r2SCAN gives ZrTi3Co2Ni2Ge4 (Pm, no. 6) (at a pressure of 4.5 GPa) a maximum first-shell Ge–neighbour separation r_max of 2.735 Å and a volume change of -2.471 %.
r2SCAN gives Sn2Ge3Se2Te3 (Imm2, no. 44) (remark: doubtful) a maximum first-shell Ge–neighbour separation r_max of 3.565 Å.
r2SCAN predicts that Cu2GeS3 (copper germanium sulfide) (Imm2, no. 44) (+1.5% equibiaxial strain in (100)) has a maximum first-shell Ge–neighbour separation r_max of 2.361 Å and an out-of-plane strain ε⊥ for the (100) orientation of -1.296 %.
r2SCAN+rVV10 predicts that Ge2Si3C7 (Amm2, no. 38) (at a pressure of 1 GPa) (remark: doubtful: the result may have an error that comes from the set-up or the analysis) has a maximum first-shell Ge–neighbour separation r_max of 1.855 Å.
r2SCAN predicts that ZrCo5NiGe6 (zirconium cobalt nickel germanide) (Cmm2, no. 35) (+1% equibiaxial strain in (010)) has a maximum first-shell Ge–neighbour separation r_max of 2.666 Å and an out-of-plane strain ε⊥ for the (010) orientation of -0.770 %.
r2SCAN gives TaVGe (tantalum vanadium germanide) (Imma, no. 74) (uniaxially strained by -1.6% along [100]) a maximum first-shell Ge–neighbour separation r_max of 2.951 Å and a mean lateral strain ε_lat of 0.454 %.
r2SCAN gives ZrNb2Ti3Ge2Si (Amm2, no. 38) (-2.4% equibiaxial strain in (010)) a maximum first-shell Ge–neighbour separation r_max of 2.809 Å and an out-of-plane strain ε⊥ for the (010) orientation of 1.717 %.
r2SCAN predicts that TaGeW2Si2 (Amm2, no. 38) (at a pressure of 5 GPa) has a maximum first-shell Ge–neighbour separation r_max of 3.330 Å and a volume change of -2.320 %.
HSE06 gives alpha-PbO2-type germanium dioxide (-1% equibiaxial strain in (010)) a maximum first-shell Ge–neighbour separation r_max of 1.937 Å and an out-of-plane strain ε⊥ for the (010) orientation of 0.806 %.
r2SCAN predicts that Co4Al2Si3Ge (Cm, no. 8) (at a pressure of 10 GPa) has a maximum first-shell Ge–neighbour separation r_max of 2.762 Å and a volume change of -4.679 %.
r2SCAN predicts that Y2CuGe6 (yttrium copper germanide) (Amm2, no. 38) (uniaxially strained by +1% along [010]) has a maximum first-shell Ge–neighbour separation r_max of 2.525 Å and a mean lateral strain ε_lat of -0.218 %.
r2SCAN predicts that Y2Ni2CGe2 (C2/m) (at 8 GPa) has a maximum first-shell Ge–neighbour separation r_max of 2.388 Å and a volume change of -5.846 %.